Calculated properties

| compound | space group | system | method | remark | indium-115 isotropic HFC constant [MHz] | ¹¹⁵In anisotropic HF coupling A_aniso (A∥ = A_iso + 2A_aniso) [MHz] |
|---|---|---|---|---|---|---|
| bixbyite In2O3 | Ia-3 | Hg on In's site, charge 0, spin 1/2, on the In site with 6 O at a mean 2.19 Å, about C2 symmetry, nucleus: In with 6 O at 2.11 to 2.22 Å, 4.17 Å from the atom with the most spin, mean of 2 alike | DD-PBE0 on HSE06 geometries | the isotropic part lacks core polarization | -23.3 | -0.48 |